First-principles data

PET-MAD-S 1.6 (machine-learned potential) gives cubic Nb-Ru-Ag compound NbRu₂Ag in Fm-3m a longitudinal wave velocity of the polycrystalline aggregate of 5.107 km s⁻¹, a transverse sound velocity vt of the polycrystalline aggregate of 2.320 km s⁻¹ and a Debye temperature ΘD from the average sound velocity of 315.2 K.

PET-OMat-S (machine-learned potential) predicts that Heusler Co₂FeSi has a longitudinal wave velocity of the polycrystalline aggregate of 6.016 km s⁻¹, a transverse sound velocity vt of the polycrystalline aggregate of 2.956 km s⁻¹ and a Debye temperature ΘD from the average sound velocity of 443.2 K.

r2SCAN meta-GGA predicts that tetragonal gallium aluminum arsenide (GaAl₂As₃) in I-4m2 has a longitudinal wave velocity of the polycrystalline aggregate of 5.690 km s⁻¹, a transverse sound velocity vt of the polycrystalline aggregate of 3.307 km s⁻¹ and a Debye temperature ΘD from the average sound velocity of 385.0 K.

DFT (PBE) gives HfMn in P-6m2 (remark: not the ground state) a longitudinal wave velocity of the polycrystalline aggregate of 3.549 km s⁻¹, a transverse sound velocity vt of the polycrystalline aggregate of 1.668 km s⁻¹ and a Debye temperature ΘD from the average sound velocity of 212.3 K.